Calculated properties

Q: What does r²SCAN with HSE06 band edges give for a beryllium-site vacancy (V_Be) in BeCdS2 (I-42d)?
A: The ZPL energy for electron capture by the -1 charge state is 2.05 eV, the lattice relaxation energy for electron capture by the -1 charge state is 0.48 eV, the mean energy of the phonons coupled to electron capture by a center of charge -1 is 36 meV, the S (Huang–Rhys, lower bound) for e⁻ capture at q = -1 is 13.4, the classical barrier for nonradiative electron capture in the -1 charge state is 1.26 eV and the emission maximum assuming radiative electron capture by a center of charge -1 is 1.56 eV.

Q: What does r²SCAN+U give for a chemically disordered alloy of Sr3V0.75Ti1.25O7 (I4/mmm)?
A: The mixing energy is -3.7 meV atom⁻¹, the interaction parameter Ω is -0.095 eV per shared site, the D_calc is 5.11 g/cm3 and the V/V_Vegard − 1 is 0.0 %.

Task: estimate the DFT (r2SCAN) result for a (0001) slab of MgHfO3 (magnesium hafnate) (R-3) (top layer Mg, then 3 O).
Answer: surface formation energy 1.07 J m-2

Q: What does r²SCAN with HSE06 band edges give for a hydrogen interstitial (H_i) in Ir2S3 (diiridium trisulfide) (Pbcn) (remark: further charges may be stable)?
A: The unpaired electron count at charge +1 is 0.00 and the unpaired electron count at charge 0 is 1.